1. aqueous cleavage of the Si-O bond of Si(OH)F2-OH by F⁻ with NH4⁺, 3 additional explicit water molecules, 1 M preassociated etchant, associative pathway: ωB97M-V/C-PCM//B3LYP-D4 (remark: this method missed its lab check) Gibbs energy of the reactant complex relative to the separated reactants (25 °C) -1.5 kJ/mol, Gibbs energy of the first transition state relative to the separated reactants (Si-F forms, 25 °C) 17.9 kJ/mol, Gibbs energy of the first intermediate relative to the separated reactants (adduct, 25 °C) -18.2 kJ/mol, Gibbs energy of the second intermediate relative to the separated reactants (adduct, 25 °C) 30.7 kJ/mol, Gibbs energy of the third transition state relative to the separated reactants (Si-O breaks and H transfer, 25 °C) 36.1 kJ/mol, Gibbs energy of the product complex relative to the separated reactants (25 °C) 7.1 kJ/mol
2. aqueous cleavage of the Si-C bond of SiF3-C≡CH (a cluster model of a low-k film, as made or after a plasma) by acid hydrolysis with H3O⁺, 3 added explicit waters, c(etchant) = 1 mol/L, along the associative path: DLPNO-CCSD(T)/CBS//B3LYP-D4 plus ωB97M-V/SMD solvation (remark: this method missed its lab check; probably too high, as the hydronium must stay beside the bond) Gibbs energy of the reactant complex relative to the separated reactants (25 °C) 37.2 kJ/mol, Gibbs energy of the first transition state relative to the separated reactants (Si-O forms and 2 H transfers, 25 °C) 96.2 kJ/mol, Gibbs energy of the intermediate relative to the separated reactants (adduct, 25 °C) 64.8 kJ/mol, Gibbs energy of the second transition state relative to the separated reactants (Si-C breaks and H transfer, 25 °C) 143.5 kJ/mol, Gibbs energy of the product complex relative to the separated reactants (25 °C) -19.5 kJ/mol
3. HF<sub>2</sub>⁻-induced splitting of the Ti–O bond in a water-solvated titanium silicate cluster (TiF<sub>3</sub>-OSi(OH)<sub>3</sub>), 3 added explicit waters, c(etchant) = 1 mol/L, via initial addition of the new group to the metal: LC-ωPBE-D3(BJ)/SMD//B3LYP-D4 (remark: this method missed its lab check; includes the metal's uptake of water; the metal may hold too few waters; forms with a further bridge, which can be much lower, were left out) Gibbs energy of the reactant complex relative to the separated reactants (25 °C) -44.8 kJ/mol, Gibbs energy of the first transition state relative to the separated reactants (Ti-F forms and H transfer, 25 °C) -10.7 kJ/mol, Gibbs energy of the first intermediate relative to the separated reactants (with the bond whole and a new group other than water on the metal, 25 °C) -60.7 kJ/mol, Gibbs energy of the second transition state relative to the separated reactants (Ti-F forms, 25 °C) -30.7 kJ/mol, Gibbs energy of the second intermediate relative to the separated reactants (with the bond whole and a new group other than water on the metal, 25 °C) -55.8 kJ/mol, Gibbs energy of the third intermediate relative to the separated reactants (with the bond whole and a new group other than water on the metal, 25 °C) -76.0 kJ/mol
4. Ge–Si bond cleavage in Ge(SiH<sub>3</sub>)<sub>3</sub>-SiH<sub>3</sub> (a cluster model of SiGe) by aqueous F⁻ in the presence of NH<sub>4</sub>⁺, direct mechanism with no adduct intermediate, 3 additional explicit waters, preformed etchant complex at 1 mol/L: LC-ωPBE-D3(BJ)/SMD//B3LYP-D4 (remark: this method missed its lab check) Gibbs energy of the reactant complex relative to the separated reactants (25 °C) 27.7 kJ/mol, Gibbs energy of the first transition state relative to the separated reactants (Ge-F forms, Ge-O forms and Ge-Si breaks, 25 °C) 210.7 kJ/mol, Gibbs energy of the intermediate relative to the separated reactants (with the bond broken and a new group on the center, 25 °C) 203.0 kJ/mol, Gibbs energy of the second transition state relative to the separated reactants (H transfer, 25 °C) 207.5 kJ/mol, Gibbs energy of the product complex relative to the separated reactants (25 °C) 82.0 kJ/mol
5. Si-Si bond oxidation in an aqueous medium with HO<sub>2</sub>⁻ as the oxidant (silicon represented by a Si(SiH<sub>3</sub>)F<sub>2</sub>-SiH<sub>3</sub> cluster), microsolvated by 4 additional H2O, c(etchant) = 1 mol/L, oxidation in multiple steps: PBE0-D3(BJ)/SMD//B3LYP-D4 (remark: this method missed its lab check) Gibbs energy of the reactant complex relative to the separated reactants (25 °C) 22.6 kJ/mol, Gibbs energy of the intermediate relative to the separated reactants (adduct, 25 °C) -40.5 kJ/mol, Gibbs energy of the second transition state relative to the separated reactants (Si-O forms, Si-Si breaks, O-O breaks and H transfer, 25 °C) -21.3 kJ/mol, Gibbs energy of the product complex relative to the separated reactants (25 °C) -562.0 kJ/mol
6. the aqueous cleavage of the Mo-O bond of MoO2(OH)-OMoO2OH (a cluster model of MoO3) by acetic acid, 3 further explicit waters, etchant at 1 mol/L, a path on which the metal first binds the new group: ωB97M-V/C-PCM//B3LYP-D4 (remark: this method missed its lab check; includes the metal's uptake of water; the metal may hold too few waters; forms with a further bridge, which can be much lower, were left out) Gibbs energy of the reactant complex relative to the separated reactants (25 °C) -10.8 kJ/mol, Gibbs energy of the second transition state relative to the separated reactants (Mo-O forms, 25 °C) -4.6 kJ/mol, Gibbs energy of the second intermediate relative to the separated reactants (with the bond whole and a new group other than water on the metal, 25 °C) -32.3 kJ/mol
7. Si–O bond cleavage in Si(OH)<sub>3</sub>-OSi(OSiH<sub>3</sub>)<sub>3</sub> (a cluster model of SiO<sub>2</sub>) by OH⁻ in aqueous solution, 3 added explicit waters, c(etchant) = 1 mol/L, along the associative path: ωB97M-V/SMD//B3LYP-D4 (remark: this method missed its lab check) Gibbs energy of the reactant complex relative to the separated reactants (25 °C) -16.9 kJ/mol, Gibbs energy of the first transition state relative to the separated reactants (Si-O forms and H transfer, 25 °C) 35.3 kJ/mol, Gibbs energy of the intermediate relative to the separated reactants (adduct, 25 °C) 0.5 kJ/mol, Gibbs energy of the second transition state relative to the separated reactants (Si-O breaks, 25 °C) 17.6 kJ/mol, Gibbs energy of the product complex relative to the separated reactants (25 °C) -14.4 kJ/mol
8. HF-assisted hydrolysis of the Si–Si bond in the silicon cluster model Si(SiH<sub>3</sub>)(OH)<sub>2</sub>-SiH<sub>3</sub> in aqueous solution, adduct-free direct pathway, 1 M etchant, 3 added explicit waters: ωB97M-V/SMD//B3LYP-D4 (remark: this method missed its lab check) Gibbs energy of the reactant complex relative to the separated reactants (25 °C) 19.6 kJ/mol
9. Si–O bond scission in aqueous Si(OH)<sub>2</sub>F-OSiH<sub>3</sub>, a molecular model of SiO<sub>2</sub>, by H2O with the aid of H<sub>3</sub>PO<sub>4</sub>, 3 added explicit waters, c(etchant) = 1 mol/L, along the associative path: PBE0-D3(BJ)/SMD//B3LYP-D4 (remark: this method missed its lab check) Gibbs energy of the reactant complex relative to the separated reactants (25 °C) 9.1 kJ/mol
10. aqueous cleavage of the Si-O bond of Si(OH)3-OAs(OH)2 (a cluster model of arsenic-doped oxide) by two HF, 3 additional explicit water molecules, 1 M preassociated etchant, associative pathway: LC-ωPBE-D3(BJ)/SMD//B3LYP-D4 (remark: this method missed its lab check) Gibbs energy of the reactant complex relative to the separated reactants (25 °C) 17.4 kJ/mol, Gibbs energy of the first transition state relative to the separated reactants (Si-F forms, 25 °C) 57.7 kJ/mol, Gibbs energy of the first intermediate relative to the separated reactants (adduct, 25 °C) 28.1 kJ/mol, Gibbs energy of the second transition state relative to the separated reactants (2 H transfers, 25 °C) 46.8 kJ/mol, Gibbs energy of the second intermediate relative to the separated reactants (adduct, 25 °C) 39.0 kJ/mol, Gibbs energy of the third transition state relative to the separated reactants (Si-O breaks, 25 °C) 41.3 kJ/mol
11. the aqueous cleavage of the W-O bond of WO2(OH)-OWO2OH (a cluster model of WO3) by F⁻, 1 further explicit water, etchant at 1 mol/L, a path on which the metal first binds the new group: PBE0-D3(BJ)/SMD//B3LYP-D4 (remark: this method missed its lab check; includes the metal's uptake of water; the metal may hold too few waters; with so few waters the separated reactants lie too high, so the etchant seems too reactive; forms with a further bridge, which can be much lower, were left out) Gibbs energy of the reactant complex relative to the separated reactants (25 °C) -64.1 kJ/mol, Gibbs energy of the first transition state relative to the separated reactants (W-F forms and H transfer, 25 °C) -52.1 kJ/mol, Gibbs energy of the intermediate relative to the separated reactants (with the bond whole and a new group other than water on the metal, 25 °C) -91.8 kJ/mol, Gibbs energy of the product complex relative to the separated reactants (25 °C) -62.9 kJ/mol
12. the aqueous cleavage of the Ti-N bond of Ti(OH)3-NHTi(OH)3 (a cluster model of the oxidised surface of a nitride of Ti) by HF2⁻, 3 further explicit waters, etchant at 1 mol/L, a path on which the metal first binds the new group: PBE0-D3(BJ)/SMD//B3LYP-D4 (remark: this method missed its lab check; includes the metal's uptake of water; the metal may hold too few waters; forms with a further bridge, which can be much lower, were left out) Gibbs energy of the reactant complex relative to the separated reactants (25 °C) -11.6 kJ/mol, Gibbs energy of the first transition state relative to the separated reactants (Ti-F forms, 25 °C) 0.7 kJ/mol, Gibbs energy of the second intermediate relative to the separated reactants (with the bond whole and a new group other than water on the metal, 25 °C) -63.8 kJ/mol, Gibbs energy of the third transition state relative to the separated reactants (Ti-N breaks, 25 °C) -53.5 kJ/mol
13. OH⁻ attack in water that cleaves the Ge–O bond of Ge(OH)<sub>3</sub>-OSiH<sub>3</sub> (a molecular model of SiGe oxide), 4 added explicit waters, c(etchant) = 1 mol/L, along the associative path: ωB97M-V/SMD//B3LYP-D4 (remark: this method missed its lab check) Gibbs energy of the reactant complex relative to the separated reactants (25 °C) -10.0 kJ/mol, Gibbs energy of the first transition state relative to the separated reactants (Ge-O forms, 25 °C) 13.7 kJ/mol, Gibbs energy of the first intermediate relative to the separated reactants (adduct, 25 °C) 8.8 kJ/mol, Gibbs energy of the second intermediate relative to the separated reactants (adduct, 25 °C) -29.0 kJ/mol, Gibbs energy of the third transition state relative to the separated reactants (Ge-O breaks, 25 °C) -0.3 kJ/mol, Gibbs energy of the product complex relative to the separated reactants (25 °C) -20.3 kJ/mol
14. Si–N bond cleavage in water of the SiON model cluster Si(OSiH<sub>3</sub>)<sub>2</sub>(NH<sub>2</sub>)–NHSiH<sub>3</sub> by HF with added HCl, 3 additional explicit water molecules, 1 M preassociated etchant, associative pathway: PBE0-D3(BJ)/SMD//B3LYP-D4 (remark: this method missed its lab check) Gibbs energy of the reactant complex relative to the separated reactants (25 °C) -18.6 kJ/mol, Gibbs energy of the first transition state relative to the separated reactants (Si-F forms and H transfer, 25 °C) -0.9 kJ/mol, Gibbs energy of the first intermediate relative to the separated reactants (adduct, 25 °C) -34.2 kJ/mol, Gibbs energy of the second transition state relative to the separated reactants (H transfer, 25 °C) -37.9 kJ/mol, Gibbs energy of the second intermediate relative to the separated reactants (adduct, 25 °C) -48.5 kJ/mol, Gibbs energy of the third transition state relative to the separated reactants (Si-O forms, 25 °C) -31.4 kJ/mol
15. Hf–N bond breaking by OH⁻(aq) in the Hf(OH)<sub>3</sub>-NH<sub>2</sub> cluster model of an oxidized Hf nitride surface, hydrolysis in 1 M etchant with 3 extra explicit solvent waters: LC-ωPBE-D3(BJ)/SMD//B3LYP-D4 (remark: this method missed its lab check; includes the metal's uptake of water; the metal may hold too few waters) Gibbs energy of the reactant complex relative to the separated reactants (25 °C) -144.7 kJ/mol, Gibbs energy of the transition state relative to the separated reactants (Hf-N breaks, 25 °C) -95.2 kJ/mol, Gibbs energy of the product complex relative to the separated reactants (25 °C) -128.9 kJ/mol
16. the aqueous cleavage of the Si-Si bond of Si(SiH3)(OH)2-SiH3 (a cluster model of silicon) by F⁻, 2 further explicit waters, etchant at 1 mol/L, associative path: DLPNO-CCSD(T)/CBS//B3LYP-D4 plus ωB97M-V/SMD solvation (remark: this method missed its lab check) Gibbs energy of the reactant complex relative to the separated reactants (25 °C) 2.0 kJ/mol, Gibbs energy of the first transition state relative to the separated reactants (Si-F forms, 25 °C) 35.7 kJ/mol, Gibbs energy of the first intermediate relative to the separated reactants (adduct, 25 °C) 17.6 kJ/mol, Gibbs energy of the second transition state relative to the separated reactants (Si-Si breaks, 25 °C) 33.6 kJ/mol, Gibbs energy of the second intermediate relative to the separated reactants (with the bond broken and a new group on the center, 25 °C) 10.4 kJ/mol, Gibbs energy of the third transition state relative to the separated reactants (H transfer, 25 °C) 12.6 kJ/mol
17. the aqueous cleavage of the Si-Si bond of SiH(OH)2-SiH3 (a cluster model of silicon) by acid hydrolysis with H3O⁺, 3 further explicit waters, etchant at 1 mol/L, direct path with no adduct: PBE0-D3(BJ)/SMD//B3LYP-D4 (remark: this method missed its lab check; probably too high, as the hydronium must stay beside the bond) Gibbs energy of the reactant complex relative to the separated reactants (25 °C) 22.7 kJ/mol, Gibbs energy of the transition state relative to the separated reactants (Si-O forms, Si-Si breaks and 3 H transfers, 25 °C) 139.5 kJ/mol, Gibbs energy of the product complex relative to the separated reactants (25 °C) -58.7 kJ/mol
18. aqueous cleavage of the Si-O bond of Si(CH3)3-OH (a cluster model of a low-k organosilicate) by OH⁻, 3 added explicit waters, c(etchant) = 1 mol/L, along the associative path: LC-ωPBE-D3(BJ)/SMD//B3LYP-D4 (remark: this method missed its lab check) Gibbs energy of the reactant complex relative to the separated reactants (25 °C) 10.8 kJ/mol, Gibbs energy of the first transition state relative to the separated reactants (Si-O forms, 25 °C) 82.6 kJ/mol, Gibbs energy of the intermediate relative to the separated reactants (adduct, 25 °C) 68.0 kJ/mol, Gibbs energy of the second transition state relative to the separated reactants (Si-O breaks, 25 °C) 84.6 kJ/mol, Gibbs energy of the product complex relative to the separated reactants (25 °C) 11.7 kJ/mol
19. the aqueous cleavage of the Si-O bond of Si(CH3)(OH)2-OSiH3 (a cluster model of a low-k organosilicate) by acid hydrolysis with H3O⁺, 2 further explicit waters, etchant at 1 mol/L, associative path: r2SCAN-D4/SMD//B3LYP-D4 (remark: this method missed its lab check; probably too high, as the hydronium must stay beside the bond) Gibbs energy of the reactant complex relative to the separated reactants (25 °C) 16.5 kJ/mol, Gibbs energy of the first transition state relative to the separated reactants (Si-O forms and H transfer, 25 °C) 83.9 kJ/mol, Gibbs energy of the intermediate relative to the separated reactants (adduct, 25 °C) 77.0 kJ/mol, Gibbs energy of the second transition state relative to the separated reactants (Si-O breaks and H transfer, 25 °C) 87.4 kJ/mol, Gibbs energy of the product complex relative to the separated reactants (25 °C) 42.0 kJ/mol
20. the aqueous cleavage of the Si-O bond of Si(CH=CH2)(CH3)2-OSiH3 (a cluster model of a silylated oxide or low-k film) by acid hydrolysis with H3O⁺, 3 further explicit waters, etchant at 1 mol/L, direct path with no adduct: PBE0-D3(BJ)/SMD//B3LYP-D4 (remark: this method missed its lab check; probably too high, as the hydronium must stay beside the bond) Gibbs energy of the reactant complex relative to the separated reactants (25 °C) 27.8 kJ/mol, Gibbs energy of the transition state relative to the separated reactants (Si-O forms, Si-O breaks and H transfer, 25 °C) 95.0 kJ/mol, Gibbs energy of the product complex relative to the separated reactants (25 °C) 39.2 kJ/mol
21. H<sub>3</sub>O⁺-promoted acid hydrolysis of the Si-Br bond of the halogen-etched Si model cluster Si(SiH<sub>3</sub>)<sub>3</sub>-Br in water, 2 added explicit waters, c(etchant) = 1 mol/L, along the associative path: r2SCAN-D4/SMD//B3LYP-D4 (remark: this method missed its lab check; probably too high, as the hydronium must stay beside the bond) Gibbs energy of the reactant complex relative to the separated reactants (25 °C) 36.9 kJ/mol, Gibbs energy of the intermediate relative to the separated reactants (adduct, 25 °C) 62.8 kJ/mol, Gibbs energy of the product complex relative to the separated reactants (25 °C) 66.5 kJ/mol
22. the aqueous cleavage of the Si-H bond of Si(OH)-H on an edge of a ten-atom cage cut from silicon and capped with H, as on a (100) face (a cluster model of silicon) by OH⁻ with N(CH3)4⁺, 3 further explicit waters, etchant at 1 mol/L, its parts already together, associative path: LC-ωPBE-D3(BJ)/SMD//B3LYP-D4 (remark: this method missed its lab check) Gibbs energy of the reactant complex relative to the separated reactants (25 °C) -18.7 kJ/mol, Gibbs energy of the first transition state relative to the separated reactants (Si-O forms, 25 °C) 28.7 kJ/mol, Gibbs energy of the intermediate relative to the separated reactants (adduct, 25 °C) 8.8 kJ/mol, Gibbs energy of the second transition state relative to the separated reactants (Si-H breaks and H transfer, 25 °C) 32.2 kJ/mol, Gibbs energy of the product complex relative to the separated reactants (25 °C) -91.2 kJ/mol
23. the aqueous cleavage of the Si-O bond of Si(CH3)2-O in the ring Si(CH3)2O(SiH2O)3 (a cluster model of a low-k organosilicate) by acid hydrolysis with H3O⁺, 3 further explicit waters, etchant at 1 mol/L, associative path: PBE0-D3(BJ)/SMD//B3LYP-D4 (remark: this method missed its lab check; probably too high, as the hydronium must stay beside the bond) Gibbs energy of the reactant complex relative to the separated reactants (25 °C) 30.3 kJ/mol, Gibbs energy of the first transition state relative to the separated reactants (Si-O forms and 2 H transfers, 25 °C) 102.6 kJ/mol, Gibbs energy of the product complex relative to the separated reactants (25 °C) 44.6 kJ/mol
24. HF<sub>2</sub>⁻-induced Ge–Ge cleavage of Ge(GeH<sub>3</sub>)(OH)<sub>2</sub>-GeH<sub>3</sub> in water (cluster model for Ge), 6 added explicit waters, c(etchant) = 1 mol/L, along the associative path: ωB97M-V/SMD//B3LYP-D4 (remark: this method missed its lab check) Gibbs energy of the reactant complex relative to the separated reactants (25 °C) 19.4 kJ/mol, Gibbs energy of the first transition state relative to the separated reactants (Ge-F forms and 2 H transfers, 25 °C) 63.8 kJ/mol, Gibbs energy of the first intermediate relative to the separated reactants (adduct, 25 °C) 36.2 kJ/mol, Gibbs energy of the second transition state relative to the separated reactants (Ge-Ge breaks, 25 °C) 123.1 kJ/mol, Gibbs energy of the second intermediate relative to the separated reactants (with the bond broken and a new group on the center, 25 °C) 115.1 kJ/mol, Gibbs energy of the product complex relative to the separated reactants (25 °C) 7.0 kJ/mol
25. aqueous Ti-O scission with H<sub>2</sub>SO<sub>4</sub> as the etching species (Ti(OH)<sub>3</sub>-OTi(OH)<sub>3</sub> cluster for TiO<sub>2</sub>), route starting with metal binding of the new group, in 1 M pre-associated etchant with 3 extra explicit solvent waters: LC-ωPBE-D3(BJ)/SMD//B3LYP-D4 (remark: this method missed its lab check; includes the metal's uptake of water; the metal may hold too few waters; forms with a further bridge, which can be much lower, were left out) Gibbs energy of the reactant complex relative to the separated reactants (25 °C) -46.9 kJ/mol, Gibbs energy of the first intermediate relative to the separated reactants (with the bond whole and a new group other than water on the metal, 25 °C) -60.2 kJ/mol, Gibbs energy of the second transition state relative to the separated reactants (H transfer, 25 °C) -30.7 kJ/mol, Gibbs energy of the second intermediate relative to the separated reactants (with the bond whole and a new group other than water on the metal, 25 °C) -48.9 kJ/mol, Gibbs energy of the third transition state relative to the separated reactants (Ti-O breaks, 25 °C) -21.5 kJ/mol, Gibbs energy of the product complex relative to the separated reactants (25 °C) -30.6 kJ/mol
26. acid hydrolysis of the Si–O bond in the low-k organosilicate cluster model Si(CH<sub>3</sub>)(OH)<sub>2</sub>-OH by aqueous H<sub>3</sub>O⁺, 3 added explicit waters, c(etchant) = 1 mol/L, along the associative path: LC-ωPBE-D3(BJ)/SMD//B3LYP-D4 (remark: this method missed its lab check; probably too high, as the hydronium must stay beside the bond) Gibbs energy of the reactant complex relative to the separated reactants (25 °C) 25.9 kJ/mol, Gibbs energy of the intermediate relative to the separated reactants (adduct, 25 °C) 82.4 kJ/mol, Gibbs energy of the product complex relative to the separated reactants (25 °C) 29.2 kJ/mol
27. Si-N bond breaking by H2O (aqueous, Si3N4 cluster model SiF<sub>3</sub>-NHSiH<sub>3</sub>), no extra explicit H2O, [etchant] = 1 M, associative mechanism: DLPNO-CCSD(T)/CBS//B3LYP-D4 plus ωB97M-V/SMD solvation (remark: this method missed its lab check) Gibbs energy of the reactant complex relative to the separated reactants (25 °C) 18.0 kJ/mol, Gibbs energy of the first transition state relative to the separated reactants (Si-O forms and H transfer, 25 °C) 116.0 kJ/mol, Gibbs energy of the intermediate relative to the separated reactants (adduct, 25 °C) -18.7 kJ/mol, Gibbs energy of the second transition state relative to the separated reactants (Si-N breaks, 25 °C) -3.5 kJ/mol, Gibbs energy of the product complex relative to the separated reactants (25 °C) -12.7 kJ/mol
28. attack by H<sub>2</sub>O<sub>2</sub>, with retention of its O–O bond, that ruptures the Zr–O bond of a ZrF<sub>3</sub>-OZr(OH)<sub>3</sub> cluster representing ZrO<sub>2</sub> in aqueous medium, 3 added explicit waters, c(etchant) = 1 mol/L, via initial addition of the new group to the metal: PBE0-D3(BJ)/SMD//B3LYP-D4 (remark: this method missed its lab check; includes the metal's uptake of water; the metal may hold too few waters; forms with a further bridge, which can be much lower, were left out) Gibbs energy of the reactant complex relative to the separated reactants (25 °C) -68.1 kJ/mol, Gibbs energy of the first transition state relative to the separated reactants (Zr-O forms, 25 °C) -40.0 kJ/mol, Gibbs energy of the first intermediate relative to the separated reactants (with the bond whole and a new group other than water on the metal, 25 °C) -71.1 kJ/mol, Gibbs energy of the second transition state relative to the separated reactants (H transfer, 25 °C) -72.0 kJ/mol, Gibbs energy of the second intermediate relative to the separated reactants (with the bond whole and a new group other than water on the metal, 25 °C) -92.6 kJ/mol
29. aqueous oxidation of the SiF-Si back bond at a corner site of an H-capped Si10 cluster modelling silicon (111), by ClO⁻, microsolvated by 3 additional H2O, c(etchant) = 1 mol/L, oxidation in multiple steps: r2SCAN-D4/SMD//B3LYP-D4 (remark: this method missed its lab check) Gibbs energy of the reactant complex relative to the separated reactants (25 °C) 36.9 kJ/mol, Gibbs energy of the intermediate relative to the separated reactants (adduct, 25 °C) 12.7 kJ/mol, Gibbs energy of the second transition state relative to the separated reactants (Si-O forms, Si-Si breaks and O-Cl breaks, 25 °C) 7.2 kJ/mol, Gibbs energy of the product complex relative to the separated reactants (25 °C) -435.7 kJ/mol
30. aqueous hydrolysis of the Si–H bond of Si(OSiH<sub>3</sub>)<sub>2</sub>(SiH<sub>3</sub>)–H with the help of H<sub>3</sub>PO<sub>4</sub> (Si native oxide model cluster), 3 added explicit waters, c(etchant) = 1 mol/L, along the associative path: ωB97M-V/SMD//B3LYP-D4 (remark: this method missed its lab check) Gibbs energy of the reactant complex relative to the separated reactants (25 °C) 29.5 kJ/mol, Gibbs energy of the first transition state relative to the separated reactants (Si-O forms and 2 H transfers, 25 °C) 91.7 kJ/mol, Gibbs energy of the intermediate relative to the separated reactants (adduct, 25 °C) 72.5 kJ/mol, Gibbs energy of the second transition state relative to the separated reactants (Si-H breaks and H transfer, 25 °C) 103.0 kJ/mol, Gibbs energy of the product complex relative to the separated reactants (25 °C) -52.6 kJ/mol
31. OH⁻-induced Ge–Ge cleavage of Ge(GeH<sub>3</sub>)(OH)<sub>2</sub>-GeH<sub>3</sub> in water (cluster model for Ge), 4 added explicit waters, c(etchant) = 1 mol/L, along the associative path: PBE0-D3(BJ)/SMD//B3LYP-D4 (remark: this method missed its lab check) Gibbs energy of the reactant complex relative to the separated reactants (25 °C) 0.3 kJ/mol, Gibbs energy of the first transition state relative to the separated reactants (Ge-O forms and H transfer, 25 °C) 31.2 kJ/mol, Gibbs energy of the first intermediate relative to the separated reactants (adduct, 25 °C) 30.2 kJ/mol, Gibbs energy of the second transition state relative to the separated reactants (Ge-Ge breaks, 25 °C) 59.3 kJ/mol, Gibbs energy of the second intermediate relative to the separated reactants (with the bond broken and a new group on the center, 25 °C) 48.5 kJ/mol, Gibbs energy of the third transition state relative to the separated reactants (H transfer, 25 °C) 67.0 kJ/mol
32. oxidative attack of H<sub>2</sub>O<sub>2</sub> together with NH<sub>3</sub> on the Si–Si bond of the silicon model cluster SiF<sub>3</sub>-SiH<sub>3</sub> in water, 3 more explicit waters, c(etchant) = 1 mol/L, etchant preassembled, oxidation in multiple steps: ωB97M-V/SMD//B3LYP-D4 (remark: this method missed its lab check) Gibbs energy of the reactant complex relative to the separated reactants (25 °C) 27.8 kJ/mol, Gibbs energy of the first transition state relative to the separated reactants (Si-O forms, 25 °C) 33.1 kJ/mol, Gibbs energy of the first intermediate relative to the separated reactants (adduct, 25 °C) 29.7 kJ/mol, Gibbs energy of the second intermediate relative to the separated reactants (adduct, 25 °C) -20.2 kJ/mol, Gibbs energy of the third transition state relative to the separated reactants (Si-O forms, Si-Si breaks, O-O breaks and H transfer, 25 °C) 17.5 kJ/mol, Gibbs energy of the product complex relative to the separated reactants (25 °C) -575.6 kJ/mol